initially bare Cu(110), after adsorbing 16.7 S per nm², 0.72 nm² cell; r2SCAN+rVV10 (remark: a rebuilt layer, which a real surface needn't reach; from a provisional projection); avg. ICOHP(Cu–Cu) of intact backbonds before modification (lifted surface Cu bound to 3 added S) -0.92 eV; mean ICOHP of unbroken backbonds to Cu after surface modification (lifted surface Cu bound to 3 of the added S atoms) -0.43 eV
InGaZnO₄ with an amorphous structure, Ga atom (bonded to 5 O; 3.64 Å from the defect) at an O vacancy holding one H (charge +1; as H on metal; the missing O was bonded to 1 In, 1 Ga and 1 Zn; nearest metals Ga at 1.8 Å, Zn at 2.1 Å, In at 2.4 Å, Zn at 3.0 Å and Ga at 3.5 Å); LAK on r2SCAN geometries (remark: such values missed their lab check; a learned potential made the glass; includes a lasting rearrangement of the glass); ⁷¹Ga quadrupole coupling C_Q (eQV_zz/h) -13.5 MHz
Mo adatom on the bcc Mo(321) surface, larger simulation cell, 144 sites, ideal bulk termination; PBEsol (remark: not checked against measurements); E_f (relative to bulk) 0.51 eV
5-layer stack of WSe2 in AbA BcB AbA BcB CaC stacking, bottom-up stacking notation, uppercase anions; optB86b-vdW (remark: not checked against measurements); Δz between the facing atomic planes of layers 1 and 2 (bottom layer = 1) 3.196 Å; Δz between the facing atomic planes of layers 2 and 3 (bottom layer = 1) 3.198 Å; Δz between the facing atomic planes of layers 3 and 4 (bottom layer = 1) 3.198 Å; Δz between the facing atomic planes of layers 4 and 5 (bottom layer = 1) 3.197 Å
amorphous 4:2:3 indium-gallium-zinc oxide, O atom (bonded to 2 In, 1 Ga and 1 Zn; 3.40 Å from the defect) at interstitial H (charge -1; as H on metal; nearest metals In at 1.7 Å, In at 2.1 Å, Zn at 2.9 Å, Ga at 3.0 Å and In at 3.1 Å); HSE06 on r2SCAN geometries (remark: such values missed their lab check; a learned potential made the glass; usually not the lowest form at this charge); ¹⁷O C_Q -2.61 MHz
O-vacancy defect near the interface of an amorphous HfO₂ film on amorphous InGaZn₄O₇, at a depth of 0.2 Å in amorphous HfO₂ from interface 1, with 2 Hf and 1 Zn nearest neighbors; TASK (remark: one site in one model; one charge is only metastable; the defect moves or rebonds away from this site; a lower structure may be missing; the same calculation in HSE06 missed its lab check); (+2/0) charge transition level above the a-InGaZn₄O₇ VBM 4.06 eV
isolated neutral Mg–La diatomic system, lowest electronic state found, unrestricted calculation; scalar-relativistic r2SCAN; ⟨S²⟩(R = 0.25 Å) 3.75; ⟨S²⟩(R = 0.3 Å) 3.76; ⟨S²⟩(R = 0.35 Å) 3.76; ⟨S²⟩(R = 0.4 Å) 3.76; ⟨S²⟩(R = 0.45 Å) 0.77; ⟨S²⟩(R = 0.5 Å) 0.77
iridium cluster (n = 4) on a bare RuAl(110) substrate, prior to any reaction with the substrate; RPBE (remark: the same calculation in r2SCAN+rVV10 missed its lab check; a larger cell may hold a lower, longer shape); energy of the heaped or upright form less the flat-lying form 1.14 eV